| Formula | Symmetry | Method | Result |
|---|---|---|---|
| Y2TiPt4Al3 | P-4m2 | r2SCAN | shortest Pt–Al distance 2.45 Å; shortest Ti–Pt distance 2.57 Å; shortest Y–Pt distance 3.18 Å |
| BaAg4Ge2 | Cmmm | r2SCAN | distance between nearest germanium atoms 2.59 Å; shortest Ag–Ge distance 2.67 Å; shortest Ba–Ge distance 3.51 Å |
| Ag6AuIn | P4/mmm | r2SCAN | distance between nearest silver atoms 2.90 Å; shortest Ag–Au distance 2.90 Å; shortest Ag–In distance 2.94 Å |
| Bi3PdSr2 | Pmm2 | r²SCAN+rVV10 | shortest Pd–Bi distance 2.67 Å; distance between nearest bismuth atoms 3.10 Å; shortest Sr–Pd distance 3.40 Å; shortest Sr–Bi distance 3.45 Å |
| Ca2V(HPO4)2(PO4)·H2O | C2/c | r²SCAN+U | shortest H–O distance 0.98 Å; shortest P–O distance 1.52 Å; shortest V–O distance 1.97 Å; shortest Ca–O distance 2.26 Å |
| Hf2Na2Se6Sn | C2/m | r²SCAN+rVV10 | shortest Hf–Se distance 2.68 Å; shortest Sn–Se distance 2.92 Å; shortest Na–Se distance 2.94 Å |
| Hf2Si4Ta3 | P2_1/c | r2SCAN | distance between nearest silicon atoms 2.41 Å; shortest Ta–Si distance 2.53 Å; shortest Hf–Si distance 2.72 Å |
| In2Y3Zn2 | C2/m | r2SCAN | distance between nearest zinc atoms 2.57 Å; shortest Zn–In distance 2.75 Å; shortest Y–Zn distance 2.95 Å |
| Ba2GeS4 | Ama2 | r²SCAN+rVV10 | shortest Ge–S distance 2.23 Å; shortest Ba–S distance 2.98 Å |
| Ga2Ir4MgZn | P4/mmm | r2SCAN | shortest Ir–Ga distance 2.60 Å; shortest Ir–Zn distance 2.60 Å; shortest Mg–Ir distance 2.64 Å |
| Cu6S4Tl | I4/mmm | r2SCAN | shortest Cu–S distance 2.27 Å; shortest Tl–S distance 3.39 Å |
| La2GaSi3 | Imm2 | r2SCAN | distance between nearest silicon atoms 2.34 Å; shortest Ga–Si distance 2.40 Å; shortest La–Si distance 3.11 Å |
| C10H7ClN4 | P-1 | r²SCAN+rVV10 | shortest C–H distance 1.08 Å; distance between nearest nitrogen atoms 1.13 Å; shortest C–N distance 1.30 Å; distance between nearest carbon atoms 1.37 Å; shortest C–Cl distance 1.75 Å |
| Pt4Rh2W | C2/m | r2SCAN | distance between nearest rhodium atoms 2.66 Å; shortest Rh–Pt distance 2.67 Å; shortest W–Rh distance 2.71 Å; distance between nearest platinum atoms 2.72 Å |
| Y3Fe4CmO12 | Pm | r²SCAN+U | shortest Fe–O distance 2.00 Å; shortest Y–O distance 2.24 Å; Cm–O nearest-neighbor distance 2.31 Å |
| Nb3NiB7 | Cmcm | r2SCAN | distance between nearest boron atoms 1.69 Å; shortest Ni–B distance 2.16 Å; shortest Nb–B distance 2.39 Å |
| In4La5Ni2 | Pbam | r2SCAN | shortest Ni–In distance 2.86 Å; shortest La–Ni distance 2.91 Å; shortest La–In distance 3.35 Å |
| Au11CuSr | C2/m | r2SCAN | shortest Cu–Au distance 2.65 Å; distance between nearest gold atoms 2.76 Å; shortest Sr–Au distance 3.26 Å |
| Zr4P3S | R-3m | r2SCAN | shortest Zr–P distance 2.56 Å; shortest Zr–S distance 2.75 Å |
| AlPd4Ti | C2/m | r2SCAN | shortest Pd–Al distance 2.56 Å; shortest Ti–Pd distance 2.61 Å |
| PbIn2PuO8 | Cmmm | r2SCAN | shortest Pu–O distance 2.05 Å; shortest Pb–O distance 2.08 Å; shortest In–O distance 2.14 Å |
| C15H15BrO3 | P2_1 | r²SCAN+rVV10 | shortest C–H distance 1.08 Å; shortest C–O distance 1.21 Å; distance between nearest carbon atoms 1.37 Å; shortest C–Br distance 1.90 Å |
| Co2Fe8Ga | C2/m | r2SCAN | shortest Fe–Co distance 2.43 Å; distance between nearest iron atoms 2.47 Å; shortest Fe–Ga distance 2.53 Å |
| Ce2RbSe6 | Immm | r²SCAN+rVV10 | distance between nearest selenium atoms 2.36 Å; shortest Ce–Se distance 2.92 Å; shortest Rb–Se distance 3.52 Å |